Simulation summary

gaseous ZrF4(thf), name: tetrafluoro(tetrahydrofuran)zirconium by ωB97M-V//ωB97X-D3(BJ) (remark: not checked against measurements; the ion is at best metastable; a dipole-bound anion wouldn't show in this basis) => adiabatic electron affinity EA_ad -0.14 eV
yttrium and niobium co-doped tetragonal-phase HfO2 (P42/nmc), at 6.25% and 6.25% of cation sites, respectively, in-plane lattice fixed to the polar phase's (001) plane at 0% biaxial strain, most stable orientation of this phase, one Hf28Y2Nb2O64 special quasirandom structure by DFT (LDA) (remark: not checked against measurements; the tetragonal cell is distorted, and is tetragonal only on average) => average ion-clamped dielectric constant ε_∞ 5.23
amorphous-phase InGaZnO4, O atom (bonded to 1 In, 2 Ga and 1 Zn; 2.85 Å from the defect) at an O vacancy (charge 0; the missing O was bonded to 2 Ga and 1 Zn; nearest metals Ga at 1.4 Å, Ga at 1.5 Å, Zn at 2.8 Å, In at 2.9 Å and In at 3.4 Å) by HSE06 on r2SCAN geometries (remark: such values missed their lab check; a learned potential made the glass; includes a lasting rearrangement of the glass; the sign means little, as η is near 1) => oxygen-17 quadrupolar coupling C_Q 3.06 MHz
interstitial H in amorphous In-Ga-Zn oxide (In:Ga:Zn = 2:1:1), 171-atom sample no. 2 by HSE06 (relaxed in HSE06) (remark: a learned potential made the glass; not checked against measurements; the RPA puts such levels lower in energy) => charge transition level ε(+1/-1) below the CBM using the lowest-energy site of each charge state (-1 state restricted to the hydride) -0.86 eV, trap depth below E_C of the (+1/-1) level, with the energetically preferred site taken for each charge -0.40 eV
transfer of one H atom from adsorbed cyclo[C(CH2CH3)CH2CH2CH2CH] to the surface, giving cyclo[C(CH2CH3)CH2CH2CHCH]*, on the aluminum-terminated (100) facet of RuAl by r2SCAN+rVV10//rev-vdW-DF2 (remark: not checked against measurements) => reaction energy with each species adsorbed separately 0.20 eV
indium gallium oxide (amorphous, 3 In per 1 Ga), O atom (bonded to 1 In and 2 Ga; 3.61 Å from the defect) at interstitial H (charge +1; as a hydroxyl; nearest metals In at 2.5 Å, In at 2.7 Å, In at 2.7 Å, In at 2.9 Å and In at 3.0 Å) by DFT-r2SCAN (remark: not checked against measurements; a learned potential made the glass; includes a lasting rearrangement of the glass; without the cell's charged background, about 0.2 eV higher per unit of positive charge; with the core hole its sign may differ) => initial-state ΔBE(O 1s) vs. the O mean in the defect-free film -0.47 eV, initial-state O 1s core-level binding energy shift relative to the same atom in the defect-free structure 0.18 eV
an adlayer of atomic Al on Ru(0001), 1.02 nm² cell by r2SCAN+rVV10//rev-vdW-DF2 (remark: not checked against measurements) => E_form per adsorbate (mean, 1.0 nm⁻², μ_Al = bulk Al) -0.79 eV, E_form per adsorbate (mean, 9.8 nm⁻², μ_Al = bulk Al) -1.19 eV, E_form per adsorbate (mean, 11.8 nm⁻², μ_Al = bulk Al) -1.18 eV, E_form per adsorbate (mean, 13.8 nm⁻², μ_Al = bulk Al) -1.16 eV, E_form per adsorbate (mean, 15.7 nm⁻², μ_Al = bulk Al) -1.09 eV
Si dangling bond (backed by two Ge and one O) with added CH3 near the interface of HfO2/SiO2 on Si0.75Ge0.25(001) strained to Si, 0.4 Å into the Si0.75Ge0.25 from interface 4, lower (001) face of Si0.75Ge0.25 against SiO2 by HISS (remark: one site in one model; shallow levels aren't counted; a lower structure may be missing) => q (E_VBM ≤ E_F ≤ E_CBM, Si0.75Ge0.25) 0.00 e
short-circuited W(110)/HfO2(001)/W(110) capacitor with a polar Pca2_1 film, single-domain ferroelectric 6 cation planes thick, misfit taken up by straining bcc W, abrupt interfaces, taking P = 0 for cubic fluorite by PBEsol with a finer k-mesh on r2SCAN+rVV10 geometries (remark: the same calculation in HSE06 missed its lab check; the film is so thin that its interfaces distort its middle) => conduction-band offset from the electrode Fermi level (P away from the interface) 1.64 eV, electron Schottky barrier height with polarization pointing toward the interface 1.88 eV, E_F − E_V at the interface that the polarisation points away from 2.80 eV, hole injection barrier at the electrode to which the polarization points 2.55 eV
gaseous Rh(PF3), name: (trifluorophosphine)rhodium by binary-encounter-Bethe (BEB) theory on Hartree-Fock orbitals with an ωB97M-V threshold (remark: not checked against measurements; Hartree-Fock's electronic state may differ from DFT's) => k_iz (Maxwellian, T_e = 2 eV) 3.7e-16 m³/s, k_iz (Maxwellian, T_e = 3 eV) 2.5e-15 m³/s, k_iz (Maxwellian, T_e = 5 eV) 1.4e-14 m³/s, k_iz (Maxwellian, T_e = 10 eV) 6.9e-14 m³/s
adsorbed MoOBr4 on Si-terminated Mo3Si(110) by detailed balance with unit sticking on r2SCAN+rVV10//rev-vdW-DF2 (remark: the same calculation in rev-vdW-DF2 missed its lab check on binding energies) => log10 k_des(200 °C) in s⁻¹ -23.8, log10 k_des(300 °C) in s⁻¹ -16.5, log10 k_des(400 °C) in s⁻¹ -11.5
H loss from Si3H8* to form SiH3SiHSiH3* and H* on the Si-terminated (111) facet of C54-type TiSi2 already bearing 10.3 Cl adatoms per nm², in-plane cell area 1.36 nm² by harmonic transition-state theory on RPBE//rev-vdW-DF2 (remark: the layer has a lower arrangement that the search missed; the surface itself rearranges; counts from the reactant's rearranged layer; the top may be too high, as its layer is in a higher form than the reactant's; may include a further rebuilding of the surface) => common logarithm of the reaction probability per surface collision from the gas phase at 300 °C, layer blocking not included -32.4
zirconium occupying one chlorine site in a single layer of β-ZrNCl in vacuum by rev-vdW-DF2 (remark: depends on the cell's size; not checked against measurements) => formation energy when neutral (from hcp Zr and Cl2 gas) 6.08 eV
amorphous SiO2 with Si-bound CH3 groups at an areal density of 4.1 nm⁻², methoxo(methyl)bis(methylcyclopentadienyl)hafnium adsorbed, A = 1.45 nm² per cell by transition-state theory on HSE06-D3(BJ)//r2SCAN+rVV10 (remark: not checked against measurements; one patch of a glass that a learned potential made; the slab may have a lower form) => Arrhenius E_des for intact molecular desorption at 250 °C 0.75 eV, base-10 logarithm of the rate constant for desorption of the intact molecule in s⁻¹ at 150 °C 9.3, base-10 logarithm of the rate constant for desorption of the intact molecule in s⁻¹ at 250 °C 11.1, base-10 logarithm of the rate constant for desorption of the intact molecule in s⁻¹ at 350 °C 12.2, base-10 logarithm of the rate constant for desorption of the intact molecule in s⁻¹ at 450 °C 13.0
reaction C2H4* → 2 CH2* on Mo/Si-terminated tetragonal MoSi2(110) by optB88-vdW//rev-vdW-DF2 (remark: the same calculation in rev-vdW-DF2 missed its lab check) => activation energy (E_a) relative to the adsorbed reactant state 1.45 eV, E_TS relative to the gas-phase reactant 0.31 eV
NiSi [Pnma], free-standing 3 nm thick (010) film, 18 ML thick by PBEsol on rescaled r2SCAN geometries (remark: this method missed its lab check on elements' work functions) => Φ 4.85 eV
gallium zinc oxide (amorphous, 1 Ga per 5 Zn), O atom (bonded to 3 Zn at 1.90 to 1.94 Å) (the higher in coupling of 2 such), sample 1, generated by quenching, no defect introduced by HSE06 on r2SCAN geometries (remark: such values missed their lab check; a learned potential made the glass) => oxygen-17 quadrupolar coupling C_Q 4.66 MHz
bare (0001) face of alpha-phase Al2O3, reaction Al(HCOO)2* + HCOOH(g) → Al(HCOO)3* + H* (on O) at a top Al atom (originally bonded to 3 O), surface area of 1.37 nm² per cell by r2SCAN+rVV10 (remark: not checked against measurements) => ligand-uptake reaction energy -2.23 eV
gas-phase dissociative electron attachment e⁻ + HfEt(NMe2)3 → Hf(NMe2)3 + C2H5⁻ by PBE0-D3(BJ)//ωB97X-D3(BJ) (remark: not checked against measurements) => thermodynamic threshold energy at 0 K 3.48 eV
an extra Ru atom in fluorosilicate glass (SiOF) with 7% F, charge +1, mean over cells by PBEsol on r2SCAN geometries (remark: not checked against measurements; the glass is a bond-switching model) => diffusion barrier for 10 Å of travel starting at the global-minimum site 0.61 eV
single V atom on freestanding 1H-TaS2 monolayer with one S vacancy in the top S layer, adsorption site on approach from below by rev-vdW-DF2 (remark: the same calculation in r2SCAN+rVV10 missed its lab check) => h above the central plane of the sheet -2.05 Å
indium gallium oxide (amorphous, 1 In per 1 Ga), In atom (neighbours O at 2.02, 2.05, 2.17, 2.28 and 2.49 Å; nearest metal Ga at 3.18 Å; 1.97 Å from the defect) at an O vacancy (charge +1; the missing O was bonded to 3 In; nearest metals In at 2.0 Å, In at 2.1 Å, In at 2.5 Å, Ga at 3.4 Å and In at 3.4 Å) by HSE06 on r2SCAN geometries (remark: not checked against measurements; a learned potential made the glass; this method's Ga and In couplings were 30 to 70% too small in two measured radicals; the isotropic part lacks core polarization; this form is never the stable one in HSE06) => ¹¹⁵In hyperfine tensor average (A_xx + A_yy + A_zz)/3 530 MHz, smallest-magnitude principal value of the ¹¹⁵In hyperfine tensor 494 MHz, ¹¹⁵In A-tensor principal value (middle by absolute value) 501 MHz, principal value of A(¹¹⁵In) with the largest magnitude 594 MHz
aqueous cleavage of the Si-O bond of Si(CH2SiH3)(OH)2-OSiH3 (a cluster model of a low-k film or a silane's monolayer) by HF with H3O⁺, extra explicit H2O: 3, etchant: 1 mol/L, preassociated, mechanism: associative by PBE0-D3(BJ)/SMD//B3LYP-D4 (remark: this method missed its lab check; in ωB97M-V/SMD it lies below a neighboring minimum, so is no barrier from that side) => G_rel of the 2nd TS (H transfer, 25 °C, reference: reactants at infinite separation) 33.2 kJ mol⁻¹, free energy of the H-transfer transition state TS4 relative to the isolated reactants at 25 °C 47.3 kJ mol⁻¹, ΔG of TS5 (Si–O cleavage) vs. separated reactants at 25 °C 49.4 kJ mol⁻¹
NiAl [Pm-3m], randomly placed interstitial N atoms, 2.8 per 100 lattice sites, atoms at rest, averaged over directions by r2SCAN + Kubo-Greenwood on PBEsol geometries (remark: not checked against measurements) => residual electrical resistivity 39.9 μΩ-cm, specific residual resistivity of the defects ρ_0/c 14 μΩ cm per % of sites